First-principles data

According to r2SCAN+rVV10, an antipolar Pbca ZrO2 (001) slab in vacuum (6 cation layers) (indexed on a 10.1 × 5.3 × 5.1 Å cell, bare, doped with 2 Gd for Zr and 1 O vacancy per 53 Å² cell, dopants in the outermost cation layer) (remark: this method missed its lab check; includes a lasting rearrangement of the host; the doped film is only metastable with the dopants in the middle; includes a rearrangement of a face with the dopants in the middle) has a seg. energy w.r.t. mid-slab (favorable if negative) of -0.647 eV per Gd.
According to LDA on r2SCAN+rVV10 geometries, an unsupported 6-cation-layer Hf0.5Zr0.5O2 (111) slab cleaved from the monoclinic P21/c phase (Hf and Zr in alternate planes, bare, doped with 2 Gd for Hf and 1 O vacancy per 49 Å² cell, dopants in the outermost cation layer) (remark: the same calculation in r2SCAN+rVV10 missed its lab check) has a seg. energy w.r.t. mid-slab (favorable if negative) of -1.026 eV per Gd.